Computed values

[G0W0@ωB97X-D3(BJ)//ωB97X-D3(BJ)] gaseous CH2Ph, name: benzyl radical (remark: not checked against measurements): electron binding energy of occupied level 7, numbered downward from the highest with degenerate levels taken together = 12.6 eV, electron binding energy of occupied level 8, numbered downward from the highest with degenerate levels taken together = 12.9 eV, electron binding energy of occupied level 9, numbered downward from the highest with degenerate levels taken together = 13.9 eV, electron binding energy of occupied level 10, numbered downward from the highest with degenerate levels taken together = 14.3 eV, electron binding energy of occupied level 11, numbered downward from the highest with degenerate levels taken together = 14.6 eV, electron binding energy of occupied level 12, numbered downward from the highest with degenerate levels taken together = 15.8 eV
[G0W0@ωB97X-D3(BJ)//ωB97X-D3(BJ)] gaseous Se(NH2)(NEtMe), name: amido(ethylmethylamido)selenium: electron binding energy of occupied level 7, numbered downward from the highest with degenerate levels taken together = 13.8 eV, electron binding energy of occupied level 8, numbered downward from the highest with degenerate levels taken together = 14.5 eV, electron binding energy of occupied level 9, numbered downward from the highest with degenerate levels taken together = 15.3 eV, electron binding energy of occupied level 10, numbered downward from the highest with degenerate levels taken together = 15.6 eV, electron binding energy of occupied level 11, numbered downward from the highest with degenerate levels taken together = 16.0 eV, electron binding energy of occupied level 12, numbered downward from the highest with degenerate levels taken together = 16.8 eV
[G0W0@ωB97X-D3(BJ)//ωB97X-D3(BJ)] gaseous Si(CF3)Cl, name: chloro(trifluoromethyl)silicon: electron binding energy of occupied level 7, numbered downward from the highest with degenerate levels taken together = 16.6 eV, electron binding energy of occupied level 8, numbered downward from the highest with degenerate levels taken together = 16.8 eV, electron binding energy of occupied level 9, numbered downward from the highest with degenerate levels taken together = 20.0 eV, electron binding energy of occupied level 10, numbered downward from the highest with degenerate levels taken together = 20.0 eV
[G0W0@ωB97X-D3(BJ)//ωB97X-D3(BJ)] gaseous Ca(O2CH), name: (formato)calcium (remark: not checked against measurements): electron binding energy of occupied level 7, numbered downward from the highest with degenerate levels taken together = 20.1 eV, electron binding energy of occupied level 8, numbered downward from the highest with degenerate levels taken together = 30.3 eV, electron binding energy of occupied level 9, numbered downward from the highest with degenerate levels taken together = 33.2 eV
[G0W0@ωB97X-D3(BJ)//ωB97X-D3(BJ)] gaseous IrCl(CO)3, name: tricarbonylchloroiridium (remark: not checked against measurements): electron binding energy of occupied level 7, numbered downward from the highest with degenerate levels taken together = 12.1 eV, electron binding energy of occupied level 8, numbered downward from the highest with degenerate levels taken together = 15.7 eV, electron binding energy of occupied level 9, numbered downward from the highest with degenerate levels taken together = 16.5 eV, electron binding energy of occupied level 10, numbered downward from the highest with degenerate levels taken together = 17.2 eV, electron binding energy of occupied level 11, numbered downward from the highest with degenerate levels taken together = 17.4 eV, electron binding energy of occupied level 12, numbered downward from the highest with degenerate levels taken together = 18.3 eV
[G0W0@ωB97X-D3(BJ)//ωB97X-D3(BJ)] gaseous SiF2(NH2)2, name: diaminodifluorosilane: electron binding energy of occupied level 7, numbered downward from the highest with degenerate levels taken together = 17.0 eV, electron binding energy of occupied level 8, numbered downward from the highest with degenerate levels taken together = 17.8 eV, electron binding energy of occupied level 9, numbered downward from the highest with degenerate levels taken together = 17.8 eV, electron binding energy of occupied level 10, numbered downward from the highest with degenerate levels taken together = 19.4 eV
[G0W0@ωB97X-D3(BJ)//ωB97X-D3(BJ)] gaseous CHFI2, name: fluorodiiodomethane: electron binding energy of occupied level 7, numbered downward from the highest with degenerate levels taken together = 16.9 eV, electron binding energy of occupied level 8, numbered downward from the highest with degenerate levels taken together = 18.4 eV
[G0W0@ωB97X-D3(BJ)//ωB97X-D3(BJ)] gaseous CF3I, name: trifluoroiodomethane (remark: not checked against measurements): electron binding energy of occupied level 7, numbered downward from the highest with degenerate levels taken together = 20.9 eV, electron binding energy of occupied level 8, numbered downward from the highest with degenerate levels taken together = 22.9 eV, electron binding energy of occupied level 9, numbered downward from the highest with degenerate levels taken together = 24.3 eV, electron binding energy of occupied level 10, numbered downward from the highest with degenerate levels taken together = 38.8 eV
[G0W0@ωB97X-D3(BJ)//ωB97X-D3(BJ)] gaseous S2, name: disulfur (remark: not checked against measurements): electron binding energy of occupied level 7, numbered downward from the highest with degenerate levels taken together = 20.2 eV, electron binding energy of occupied level 8, numbered downward from the highest with degenerate levels taken together = 25.1 eV, electron binding energy of occupied level 9, numbered downward from the highest with degenerate levels taken together = 25.6 eV
[G0W0@ωB97X-D3(BJ)//ωB97X-D3(BJ)] gaseous SiMe(NH2)2, name: diamido(methyl)silicon (remark: not checked against measurements): electron binding energy of occupied level 7, numbered downward from the highest with degenerate levels taken together = 12.2 eV, electron binding energy of occupied level 8, numbered downward from the highest with degenerate levels taken together = 13.7 eV, electron binding energy of occupied level 9, numbered downward from the highest with degenerate levels taken together = 14.1 eV, electron binding energy of occupied level 10, numbered downward from the highest with degenerate levels taken together = 14.5 eV, electron binding energy of occupied level 11, numbered downward from the highest with degenerate levels taken together = 16.6 eV, electron binding energy of occupied level 12, numbered downward from the highest with degenerate levels taken together = 16.8 eV
[G0W0@ωB97X-D3(BJ)//ωB97X-D3(BJ)] gaseous Se(SH), name: (sulfanyl)selenium (remark: not checked against measurements): electron binding energy of occupied level 7, numbered downward from the highest with degenerate levels taken together = 12.8 eV, electron binding energy of occupied level 8, numbered downward from the highest with degenerate levels taken together = 14.9 eV, electron binding energy of occupied level 9, numbered downward from the highest with degenerate levels taken together = 19.9 eV, electron binding energy of occupied level 10, numbered downward from the highest with degenerate levels taken together = 20.7 eV, electron binding energy of occupied level 11, numbered downward from the highest with degenerate levels taken together = 24.6 eV
[G0W0@ωB97X-D3(BJ)//ωB97X-D3(BJ)] gaseous SH(OEt), name: ethoxohydridosulfur: electron binding energy of occupied level 7, numbered downward from the highest with degenerate levels taken together = 15.0 eV, electron binding energy of occupied level 8, numbered downward from the highest with degenerate levels taken together = 16.6 eV, electron binding energy of occupied level 9, numbered downward from the highest with degenerate levels taken together = 17.2 eV
[G0W0@ωB97X-D3(BJ)//ωB97X-D3(BJ)] gaseous dioxane, name: 1,4-dioxane: electron binding energy of occupied level 7, numbered downward from the highest with degenerate levels taken together = 14.1 eV, electron binding energy of occupied level 8, numbered downward from the highest with degenerate levels taken together = 15.6 eV, electron binding energy of occupied level 9, numbered downward from the highest with degenerate levels taken together = 16.3 eV, electron binding energy of occupied level 10, numbered downward from the highest with degenerate levels taken together = 16.5 eV, electron binding energy of occupied level 11, numbered downward from the highest with degenerate levels taken together = 17.3 eV, electron binding energy of occupied level 12, numbered downward from the highest with degenerate levels taken together = 19.5 eV
[G0W0@ωB97X-D3(BJ)//ωB97X-D3(BJ)] gaseous Sn(O)H, name: hydridooxotin (remark: not checked against measurements): electron binding energy of occupied level 7, numbered downward from the highest with degenerate levels taken together = 13.4 eV, electron binding energy of occupied level 8, numbered downward from the highest with degenerate levels taken together = 15.4 eV, electron binding energy of occupied level 9, numbered downward from the highest with degenerate levels taken together = 15.8 eV, electron binding energy of occupied level 10, numbered downward from the highest with degenerate levels taken together = 26.9 eV, electron binding energy of occupied level 11, numbered downward from the highest with degenerate levels taken together = 29.1 eV
[G0W0@ωB97X-D3(BJ)//ωB97X-D3(BJ)] gaseous BH2(vinyl), name: vinylborane (remark: not checked against measurements): electron binding energy of occupied level 7, numbered downward from the highest with degenerate levels taken together = 24.8 eV
[G0W0@ωB97X-D3(BJ)//ωB97X-D3(BJ)] gaseous IrHF2, name: difluorohydridoiridium (remark: not checked against measurements): electron binding energy of occupied level 7, numbered downward from the highest with degenerate levels taken together = 14.7 eV, electron binding energy of occupied level 8, numbered downward from the highest with degenerate levels taken together = 14.9 eV, electron binding energy of occupied level 9, numbered downward from the highest with degenerate levels taken together = 15.2 eV, electron binding energy of occupied level 10, numbered downward from the highest with degenerate levels taken together = 15.5 eV, electron binding energy of occupied level 11, numbered downward from the highest with degenerate levels taken together = 15.6 eV, electron binding energy of occupied level 12, numbered downward from the highest with degenerate levels taken together = 16.8 eV
[G0W0@ωB97X-D3(BJ)//ωB97X-D3(BJ)] gaseous InMe(NH2), name: amido(methyl)indium (remark: not checked against measurements): electron binding energy of occupied level 7, numbered downward from the highest with degenerate levels taken together = 14.0 eV, electron binding energy of occupied level 8, numbered downward from the highest with degenerate levels taken together = 15.6 eV, electron binding energy of occupied level 9, numbered downward from the highest with degenerate levels taken together = 21.7 eV, electron binding energy of occupied level 10, numbered downward from the highest with degenerate levels taken together = 23.6 eV, electron binding energy of occupied level 11, numbered downward from the highest with degenerate levels taken together = 24.0 eV, electron binding energy of occupied level 12, numbered downward from the highest with degenerate levels taken together = 24.2 eV
[G0W0@ωB97X-D3(BJ)//ωB97X-D3(BJ)] gaseous MnO, name: manganese monoxide (remark: not checked against measurements): electron binding energy of occupied level 7, numbered downward from the highest with degenerate levels taken together = 13.0 eV, electron binding energy of occupied level 8, numbered downward from the highest with degenerate levels taken together = 26.2 eV
[G0W0@ωB97X-D3(BJ)//ωB97X-D3(BJ)] gaseous W(PH3), name: (phosphine)tungsten (remark: not checked against measurements; a ground state's spin is unsure): electron binding energy of occupied level 7, numbered downward from the highest with degenerate levels taken together = 14.9 eV, electron binding energy of occupied level 8, numbered downward from the highest with degenerate levels taken together = 22.1 eV
[G0W0@ωB97X-D3(BJ)//ωB97X-D3(BJ)] gaseous BMe3(OH2), name: aquatrimethylboron: electron binding energy of occupied level 7, numbered downward from the highest with degenerate levels taken together = 15.2 eV, electron binding energy of occupied level 8, numbered downward from the highest with degenerate levels taken together = 16.8 eV, electron binding energy of occupied level 9, numbered downward from the highest with degenerate levels taken together = 20.0 eV
[G0W0@ωB97X-D3(BJ)//ωB97X-D3(BJ)] gaseous CoCp(CO)(NMe3), name: carbonyl(cyclopentadienyl)(trimethylamine)cobalt (remark: not checked against measurements; a ground state's spin is unsure): electron binding energy of occupied level 7, numbered downward from the highest with degenerate levels taken together = 8.1 eV, electron binding energy of occupied level 8, numbered downward from the highest with degenerate levels taken together = 8.2 eV, electron binding energy of occupied level 9, numbered downward from the highest with degenerate levels taken together = 8.6 eV, electron binding energy of occupied level 10, numbered downward from the highest with degenerate levels taken together = 8.8 eV, electron binding energy of occupied level 11, numbered downward from the highest with degenerate levels taken together = 9.1 eV, electron binding energy of occupied level 12, numbered downward from the highest with degenerate levels taken together = 9.8 eV
[G0W0@ωB97X-D3(BJ)//ωB97X-D3(BJ)] gaseous Ru(chd)(CO), name: carbonyl(1,3-cyclohexadiene)ruthenium (remark: not checked against measurements): electron binding energy of occupied level 7, numbered downward from the highest with degenerate levels taken together = 11.9 eV, electron binding energy of occupied level 8, numbered downward from the highest with degenerate levels taken together = 12.6 eV, electron binding energy of occupied level 9, numbered downward from the highest with degenerate levels taken together = 13.8 eV, electron binding energy of occupied level 10, numbered downward from the highest with degenerate levels taken together = 14.2 eV, electron binding energy of occupied level 11, numbered downward from the highest with degenerate levels taken together = 14.5 eV, electron binding energy of occupied level 12, numbered downward from the highest with degenerate levels taken together = 14.6 eV
[G0W0@ωB97X-D3(BJ)//ωB97X-D3(BJ)] gaseous LaCl3(NMe3), name: trichloro(trimethylamine)lanthanum (remark: not checked against measurements): electron binding energy of occupied level 7, numbered downward from the highest with degenerate levels taken together = 14.3 eV, electron binding energy of occupied level 8, numbered downward from the highest with degenerate levels taken together = 14.6 eV, electron binding energy of occupied level 9, numbered downward from the highest with degenerate levels taken together = 15.4 eV, electron binding energy of occupied level 10, numbered downward from the highest with degenerate levels taken together = 17.3 eV, electron binding energy of occupied level 11, numbered downward from the highest with degenerate levels taken together = 17.6 eV, electron binding energy of occupied level 12, numbered downward from the highest with degenerate levels taken together = 21.1 eV
[G0W0@ωB97X-D3(BJ)//ωB97X-D3(BJ)] gaseous VH(OEt)3, name: triethoxohydridovanadium (remark: not checked against measurements): electron binding energy of occupied level 7, numbered downward from the highest with degenerate levels taken together = 11.2 eV, electron binding energy of occupied level 8, numbered downward from the highest with degenerate levels taken together = 11.6 eV, electron binding energy of occupied level 9, numbered downward from the highest with degenerate levels taken together = 11.7 eV, electron binding energy of occupied level 10, numbered downward from the highest with degenerate levels taken together = 13.4 eV, electron binding energy of occupied level 11, numbered downward from the highest with degenerate levels taken together = 13.6 eV, electron binding energy of occupied level 12, numbered downward from the highest with degenerate levels taken together = 14.3 eV